Simulation summary

formula & space group & case & theory & remark & result \\
\hline
gas-phase reaction TiF(NMe2)3 → TiF(NMe2)2 + NMe2 & - & - & ωB97M-V//PBE0-D3(BJ) & not checked against measurements; unsure, as CCSD(T) disagrees & bond dissociation enthalpy, ΔH_298 310.3 kJ/mol; ΔG$_{r}$ at 298 K and 1 bar 251 kJ/mol; ΔG$_{r}$ at 500 K and 1 bar 209 kJ/mol; ΔG$_{r}$ at 700 K and 1 bar 169 kJ/mol \\
α-cristobalite SiO$_{2}$(101) at a single-silanol coverage of 4.9 groups/nm² & - & etch step (*O)3GeF + HF(g) → (*O)2GeF2 + *OH (HF breaking the Ge-O back bond; Ge in place of the reacting Si atom), 1.63 nm² supercell & transition-state theory on r2SCAN+rVV10 & this method missed its lab check on barriers; a lower path may exist & log₁₀[r(1 Torr, 250 °C)/s⁻¹] for reaction from the gas phase (r per free site) -3.2; log₁₀[r(1 Torr, 600 °C)/s⁻¹] for reaction from the gas phase (r per free site) -1.0; log10(k/s⁻¹) for barrier crossing from the adsorbed state at 25 °C -8.3; log10(k/s⁻¹) for barrier crossing from the adsorbed state at 250 °C 0.5; log10(k/s⁻¹) for barrier crossing from the adsorbed state at 600 °C 5.1 \\
tetragonal copper dialuminide & I4/mcm & freestanding 0.57-nm-thick (110)-oriented thin film, 5-layer slab, Al-terminated on both sides, outermost Al–Al interlayer spacing 1.35 Å before relaxation, ordered O adlayer on the top surface at 4.9 atoms/nm², transport along [001] at 300 K & RPBE on rescaled r2SCAN geometries & not checked against measurements & conductance per unit width in the ballistic limit 3.22 G₀/nm; ballistic conductance per unit cross-sectional area 0.433 ×10¹⁵ S/m²; area-normalized ballistic conductance relative to bulk 0.383; bulk-normalized conductivity (CRTA, same τ as bulk) 0.246; ballistic conductance relative to the clean film along the same crystal direction 0.485 \\
gaseous CuF & - & name: copper monofluoride & ωB97M-V//ωB97X-D3(BJ) & not checked against measurements & EA_vert 1.16 eV; AEA 1.19 eV; vertical photodetachment energy of the anion 1.30 eV \\
splitting of chemisorbed CH$_{3}$ into adsorbed CH$_{2}$ and a hydrogen adatom on Al-terminated Al$_{3}$Ti(110) & - & - & r2SCAN+rVV10//rev-vdW-DF2 & the same calculation in rev-vdW-DF2 missed its lab check & E$_{a}$ from the adsorbed reactant 0.95 eV \\
gaseous B(NCO)3 & - & name: tris(isocyanato)borane & r2SCAN-D4//ωB97X-D3(BJ) & not checked against measurements; an electronic state is unsure & first vertical ionization energy 10.70 eV \\
one Zr atom on free-standing graphene with a divacancy whose 4 rim atoms each carry one H & - & - & r2SCAN+rVV10 & not checked against measurements; leaving the opening costs more; a lower state that displaces an atom of the sheet isn't counted & out-of-plane migration barrier through the layer, starting at the deepest site 1.53 eV \\
a-InGaZnO (In:Ga:Zn = 1:1:4) & - & O atom (bonded to 1 In and 3 Zn at 1.96 to 2.27 Å), quenched sample no. 3, free of defects & DFT (r2SCAN) & such values missed their lab check; a learned potential made the glass; the sign means little, as η is near 1 & oxygen-17 quadrupolar coupling C_Q -2.70 MHz; electric field gradient asymmetry parameter 1 \\
the reaction Al(CH2CHCH2)(N(CH3)2)* → Al(N(CH3)2)* + CH2CHCH2* on Al/Ni-terminated NiAl(110) & - & - & optB88-vdW//rev-vdW-DF2 & this method puts whole depositions too far uphill & reaction energy with each species adsorbed separately 0.68 eV \\
an O vacancy with added 2 H near the interface of amorphous SiO2 on amorphous InGaZnO4 & - & 2.2 Å into the amorphous InGaZnO4 from interface 1 & HISS & one site in one model; a lower structure may be missing; the passivant doesn't stay bonded at the defect; includes a wider rearrangement of the stack; an unsure charge correction; not checked against measurements & ΔE of the passivation reaction with H$_{2}$ molecules as reference, E$_{F}$ = midgap of a-InGaZnO$_{4}$ (ΔE < 0 exothermic) -4.37 eV \\
parallel bilayer of HfS2 on ZrS2 midway between AbC AbC and AbC BcA stacking & - & atomic planes listed from the bottom, A/B/C for anions, layers strained to share one in-plane unit cell & rev-vdW-DF2 & not checked against measurements & electrostatic potential step Δφ across the slab (vacuum above minus below) 28.5 mV \\
amorphous In-Ga-Zn oxide (In:Ga:Zn = 1:3:2) & - & Ga atom (neighbours O at 1.83, 1.84, 1.90 and 1.91 Å; nearest metal Zn at 2.97 Å; 2.79 Å from the defect) at interstitial H (charge 0; as H on metal; nearest metals Zn at 1.8 Å, Ga at 1.9 Å, Ga at 2.8 Å, Ga at 2.8 Å and Zn at 3.1 Å) & DFT (r2SCAN) & a learned potential made the glass; this method's Ga and In couplings were 30 to 70% too small in two measured radicals; the isotropic part lacks core polarization; this form is never the stable one in HSE06 & ⁶⁹Ga Fermi-contact hyperfine constant -40.4 MHz; ⁶⁹Ga hyperfine tensor principal component with the smallest absolute value -38.8 MHz; principal value of A(⁶⁹Ga) with the second-largest magnitude -40.4 MHz; principal ⁶⁹Ga hyperfine coupling constant of largest magnitude -42.1 MHz \\
substrate-free HfO$_{2}$ film with a thickness of 8 cation layers, cut parallel to the (110) plane of the polar Pca21 crystal & - & polar axis along c, 1 HF adsorbed on each surface per 36 Å² cell & one-shot HSE06 on r2SCAN+rVV10 orbitals and geometries & not checked against measurements; sensitive to the arrangement of H & IP − IP_bare (each from the bulk valence band edge and averaged over both faces) 1.41 eV \\
Ru located at the Σ5 (001) twist grain boundary of fcc Cu & - & area per solute atom of 0.64 nm² & DFT-PBEsol & only its sign in r2SCAN was checked against measurements & Rice-Wang change in work of separation per solute atom, solute left in its as-cleaved position (negative if embrittling) 0.84 eV \\
dissociative electron ionisation of an isolated WBr$_{2}$ molecule giving neutral WBr, Br⁺ and 2 outgoing electrons & - & - & PBE0-D3(BJ)//ωB97X-D3(BJ) & not checked against measurements & thermodynamic energy threshold E$_{thr}$ at 0 K 15.63 eV \\
amorphous oxide of In and Ga in the atomic ratio 1:1 & - & In atom (bonded to 6 O; 3.87 Å from the defect) at an O vacancy (charge +2; the missing O was bonded to 2 In and 1 Ga; nearest metals Ga at 2.5 Å, In at 2.5 Å, In at 2.6 Å, Ga at 2.7 Å and In at 3.4 Å) & DFT (r2SCAN) & not checked against measurements; a learned potential made the glass; without the cell's charged background, about 0.2 eV higher per unit of positive charge; with the core hole its sign may differ & initial-state indium 1s core-electron binding energy minus its mean value in the film without defects 0.00 eV; initial-state In 1s core-level binding energy shift relative to the same atom in the defect-free structure -0.18 eV \\
2H-MoS2 (P63/mmc) with As on 6.25% of the S sites (2.3×10²¹ cm⁻³) & - & bulk layered crystal, periodic array of neutral dopants, at the undoped r2SCAN+rVV10 lattice, no spin-orbit coupling & HSE06 on r2SCAN+rVV10 geometries & not checked against measurements & energy of the conduction valley at K relative to the band edge (undoped host) 0.002 eV; change on doping in the energy of the conduction valley at K relative to the band edge 0.079 eV \\
the gas-phase ion-pair formation e⁻ + HfH2Cl2 → HfHCl2⁺ + H⁻ + e⁻ & - & - & CCSD(T)//ωB97X-D3(BJ) & not checked against measurements & thermodynamic energy threshold E$_{thr}$ at 0 K 10.16 eV \\
2-atom Sb cluster on bare NiSi(010), in the setting Pnma, whose b is the shortest axis & - & most stable isomer identified, with any surface reaction & r2SCAN+rVV10 & may include a change of the surface itself; it reacts with the surface, and a lower structure may well be missing; the thin slab distorts; the surface is metastable, as it has a lower form & minimum Sb-Sb interatomic distance in the cluster 2.88 Å; min. distance to a surface nickel atom 2.56 Å; net atomic charge summed over the cluster, Bader method 0.10 e; cluster-projected net spin moment, Hirshfeld scheme 0.0 Bohr magnetons; E$_{adh}$ (vs. isolated cluster at its as-adsorbed geometry, positive if bound) 5.50 eV \\
single Ta atom on free-standing ML h-BN with an N-rich 5-7 tilt grain boundary (N-N bonds, misorientation 21.8°) & - & - & HSE06+rVV10 on r2SCAN+rVV10 geometries & not checked against measurements; a trap on the path costs more to leave; from below, a trap on the path costs more to leave & activation energy for passing through the sheet from above, starting from the landing site 1.09 eV; out-of-plane diffusion barrier across the sheet from the bottom side, from the landing site 1.24 eV \\
a-InGaZnO (In:Ga:Zn = 5:1:6) & - & Zn atom (bonded to 4 O; 3.44 Å from the defect) at interstitial H (charge -1; as H on metal; nearest metals In at 1.8 Å, Zn at 2.2 Å, Zn at 2.5 Å, Zn at 3.2 Å and In at 3.3 Å) & DFT (r2SCAN) & such values missed their lab check; a learned potential made the glass; usually not the lowest form at this charge & C_Q(⁶⁷Zn) 39.8 MHz; electric field gradient asymmetry parameter 0.46 \\
the gas-phase reaction AuMe3(PMe3) → AuMe2(PMe3) + Me & - & - & a collision-limit estimate on PBE0-D3(BJ) & not checked against measurements & log10(k∞,max/s⁻¹) at 200 °C -6.7; log10(k∞,max/s⁻¹) at 300 °C -2.2; log10(k∞,max/s⁻¹) at 400 °C 1.0 \\
SiO$_{2}$ on the (0001) and (000-1) surfaces of 4H-SiC & - & O atom (bonded to 2 Si at 1.61 Å with an angle of 160°; 3.1 Å from the defect's centre; 4.1 Å into the amorphous SiO2 from the interface at the Si face (0001) of 4H-SiC) at a C dangling bond (backed by three Si, a C adatom over a second-layer C) with added F (charge 0; 1.1 Å into the amorphous SiO2 from the interface at the Si face (0001) of 4H-SiC) in a stack & PBEsol ΔSCF on HSE06 geometries & atoms' shifts narrowly missed their lab check; one small model of the interface & O 1s CLS vs. mean BE inside defect-free a-SiO$_{2}$ -0.35 eV; O 1s binding energy shift due to initial-state effects, relative to the line averaged over the interior of the amorphous SiO$_{2}$ before the defect is introduced -0.30 eV; O 1s CLS, screening part (ref. mean line inside defect-free a-SiO$_{2}$) -0.05 eV \\
wurtzite GaN with Sc on 41.7% of the cation sites & - & (0001) film at -3% biaxial strain, one quasi-random Ga28Sc20N48 cell, uniform polarization reversal through the layered hexagonal structure & DFT (r2SCAN) & - & ferroelectric polarization P$_{s}$ along c, half of the total reversal 2P_s 127.1 μC cm⁻² \\
bare Ru(0001) & - & surface Ru atom (bonded to 9 Ru, and to Si and I of the adsorbate; 0.1 Å above the adsorbate-free surface's top heavy atom) beside reacted SiH2I2 (split into Si (on Ru), 2 × H (on Ru) and 2 × I (on Ru)), coverage 0.99 per nm² & r2SCAN+rVV10 & other products may be lower & shortest Ru-Ru bond distance 2.63 Å; d$_{max}$(Ru–Ru) 2.82 Å; Ru–Si bond length to the adsorbate 2.45 Å; Ru–I bond length to the adsorbate 2.74 Å \\
amorphous InGaZnO4 & - & In atom (bonded to 6 O; 3.93 Å from the defect) at an O vacancy holding one H (charge +1; as H on metal; the missing O was bonded to 3 In and 1 Zn; nearest metals Zn at 1.9 Å, In at 2.0 Å, In at 2.4 Å, In at 2.4 Å and Ga at 3.5 Å) & HSE06 on r2SCAN geometries & such values missed their lab check, which had only other elements; a learned potential made the glass & QCC C_Q for In-115 -400 MHz \\
substitutional nitrogen impurity (N_O) in an amorphous oxide of In and Zn in the atomic ratio 1:5 & - & site: O, original first shell: 3 Zn at 1.90/1.91/1.92 Å + 1 In at 2.30 Å & HISS & a learned potential made the glass; not checked against measurements, and a related check on crystals missed; one site in one model; may include the glass's own relaxation & transition level ε(-/+) measured down from the CBM 1.30 eV; transition level ε(-/+) measured from the VBM 1.62 eV \\
bare CoSi2(111), ending in a Si-Co-Si trilayer & - & surface Si atom (bonded to 3 Co and 3 Si, and to C of the adsorbate; 0.1 Å below the adsorbate-free surface's top heavy atom; one of 2 alike) beside intact adsorbed hexafluorobutadiene, coverage 0.91 per nm² & r2SCAN ΔSCF on r2SCAN+rVV10 geometries & its lab check passed, but had no case like this; at best metastable, as a reacted form is lower & BE(Si 2p3/2) relative to the Fermi edge with single-line experimental calibration 99.01 eV; Si 2p3/2 binding energy shift relative to the substrate peak -0.38 eV; initial-state contribution to the Si 2p3/2 core-level shift relative to the substrate peak -0.37 eV; relaxation contribution to the Si 2p3/2 chemical shift with respect to the substrate peak -0.01 eV \\
Pt (111), bare & - & reaction [C4H9S]* + Hf(NMe2)4 → NMe2* + [C4H9S]Hf(NMe2)3 (Hf(NMe2)4 = tetrakis(dimethylamido)hafnium) at a full inhibitor layer of butanethiol (bound by BuSH → C4H9S* + ½ H2; 5.4 per nm²), surface cell area 1.67 nm², p = 10 Pa & transition-state theory on r2SCAN+rVV10 & not checked against measurements; a surface atom is drawn up, over an unknown barrier; an inhibitor lifts off the surface, over an unknown barrier; from a constrained structure, not a true saddle; the final products' energy is unknown; with estimated vibrations & log10 of the net rate per site in s⁻¹ at 150 °C, ignoring competing reactions -39.3; log10 of the net rate per site in s⁻¹ at 250 °C, ignoring competing reactions -33.0; log10 of the net rate per site in s⁻¹ at 350 °C, ignoring competing reactions -28.6 \\
SrSnO$_{3}$ in its perovskite form & - & (111) film, +2% epitaxial strain, P21/c structure, pseudocubic cell with a ≤ b ≤ c & DFT (LDA) & the same calculation in PBEsol on the r2SCAN+rVV10 structure missed its lab check & ε$_{∞}$ along a 4.48; relative permittivity at optical frequencies for E ∥ b 4.48; optical-frequency dielectric constant for E ∥ c 4.47 \\
electron-attachment-induced cleavage of vapor-phase CF$_{2}$ICF$_{2}$I into neutral CF$_{2}$ICFI and the atomic fluorine anion & - & parent molecule: tetrafluoro-1,2-diiodoethane & ωB97M-V//ωB97X-D3(BJ) & not checked against measurements & thermodynamic energy threshold E$_{thr}$ at 0 K 1.51 eV \\
TiC & Fm-3m & cleavage on the (111) plane & DFT (r2SCAN) & this method missed its lab check; r2SCAN probably overstates the clean faces' magnetism; leaves out plastic flow and lattice trapping & critical mode-I stress intensity factor from the Griffith criterion 1.74 MPa m^0.5 \\